epsilon-TiH2 in I4/mmm, at 9 GPa by PBEsol => elastic constant C33 208.3 GPa, elastic constant C44 32.12 GPa, Poisson's ratio (Hill average) 0.408, longitudinal speed of sound in a polycrystal 7.454 km/s, transverse speed of sound in a polycrystal 2.937 km/s, elastic Debye temperature 528.5 K